Computed values

Formula  Case  Functional  Remark  Substrate work function before coating [eV]
bare Al(111)  ordered monolayer of the phosphonic acid C12H27O3P (R-PO(OH)2 → RPO3* + H2, R = dodecyl), 4.84 molecules per nm², 1 per cell  optB88-vdW on rev-vdW-DF2 geometries  not checked against measurements; noisy by about 0.05 eV  4.26
adsorbate-free Cu(100) surface  ordered monolayer of the carboxylic acid C8H8O2 (R-COOH → RCOO* + ½ H2, R = benzyl), 5.26 molecules per nm², 2 per cell  optB88-vdW on rev-vdW-DF2 geometries  not checked against measurements; noisy by about 0.05 eV  4.83
adsorbate-free Ir(111) surface  ordered monolayer of the thiol C11H22S (R-SH → RS* + ½ H2, R = undec-10-enyl), 4.49 molecules per nm², 2 per cell  BEEF-vdW on rev-vdW-DF2 geometries  not checked against measurements  5.72